Calculated properties

MgTiRhAl (F-43m, No. 216)
functional: r²SCAN
effective mass of electrons: 1.38 m_e

CsNaK2I4 (P2/m, No. 10)
functional: LDA
effective mass of electrons: 0.31 m_e

MgZnHg2O4 (P-1, No. 2)
functional: r²SCAN
effective mass of electrons: 0.48 m_e

CdHfN2 (R-3m, No. 166)
functional: LDA
remark: doubtful
effective mass of electrons: 0.24 m_e

CsGaSe2 (C2/c, No. 15)
functional: HSE
remark: doubtful
effective mass of electrons: 0.28 m_e

LiCu2SbS4 (I-42m)
functional: r²SCAN
effective mass of electrons: 0.15 m_e

Mg4OTe3 (R3m)
functional: r²SCAN
effective mass of electrons: 0.27 m_e

CaMg3Se4 (Cm, No. 8)
functional: r²SCAN
effective mass of electrons: 0.24 m_e